Computed values

Compound, System, Functional, Remark, Mean energy of the minority-spin Ce f level in the conduction band (above the valence band edge) [eV], Bottom of the minority-spin Ce f level in the conduction band (above the valence band edge) [eV], Top of the minority-spin Ce f level in the conduction band (above the valence band edge) [eV], Filling of the minority-spin Ce f level in the conduction band [%], Share on Ce of the minority-spin Ce f level in the conduction band [%]
"Ce-substituted In2O3 (Ia-3, 6.25% of the In sublattice, dopant concentration 1.9×10²¹ cm⁻³)", "periodic supercell, dopant charge state q = 0, site next to 6 O, undoped r2SCAN cell parameters, site point group 2, SOC not included", r2SCAN meta-GGA, "not checked against measurements; another form is close in energy, and other methods may prefer it; dopant states pin the Fermi level, so the carrier count is an estimate", 4.59, 4.22, 5.08, 0.0, 89